Calculations on a surface Ge atom (bonded to 3 Ge, and to N of the adsorbate; 0.6 Å below the adsorbate-free surface's top heavy atom) beside intact adsorbed HNMe2 on clean Ge(100)-p(2×2) with buckled dimers (surface coverage 0.78 nm⁻²) with r²SCAN+rVV10 yield a lower end of the Ge–Ge bond-length range of 2.47 Å, a maximum Ge–Ge bond length of 2.57 Å and a Ge(surface)-N(adsorbate) bond distance of 2.09 Å.